Within r2SCAN, half-Heusler NaMgP in F-43m is found to have a bulk modulus K of 50 GPa.

Within r2SCAN, RbB2AsO6 in I-42d, #122 is found to have a bulk modulus K of 80 GPa.

Within r2SCAN+rVV10, MoO3-II in P21/m, #11 is found to have a bulk modulus K of 61 GPa.

MgB2O4 in I-4, #82 was studied in r2SCAN, where its bulk modulus K equals 179 GPa.

CoFe2 in P4/mmm, #123 was studied in r2SCAN, where its bulk modulus K equals 196 GPa.

GaN in P63mc, #186 was studied in r2SCAN, where its bulk modulus K equals 68 GPa. In experiments on GaN (wurtzite, P63mc), the bulk modulus is 210 GPa (300 K, adiabatic, from the measured elastic constants).

ZnLi6O4 in P42/nmc, #137 was studied in r2SCAN, where its bulk modulus K equals 95 GPa.

Within r2SCAN, HgCaSr3Si in P21/m, #11 is found to have a bulk modulus K of 29 GPa.

GeSi8As7 in P2/m was studied in r2SCAN, where its bulk modulus K equals 33 GPa.

RhLaS3 in Pnma, #62 was studied in r2SCAN+rVV10, where its bulk modulus K equals 104 GPa.

Hf4NbN5 in I4/m was studied in r2SCAN, where its bulk modulus K equals 287 GPa.

AlGa4Ni8Mn2Si in R-3m, #166 was studied in r2SCAN, where its bulk modulus K equals 169 GPa.

Within r2SCAN+D4, NbSI2 in P1 is found to have a bulk modulus K of 20 GPa.

Within r2SCAN, Al2MgSiP4 in Pmc21, #26 is found to have a bulk modulus K of 85 GPa.

Within r2SCAN, Mo4Ta2C3N3 in Cm, #8 is found to have a bulk modulus K of 364 GPa.

Within r2SCAN, LiScIrAs in F-43m is found to have a bulk modulus K of 132 GPa.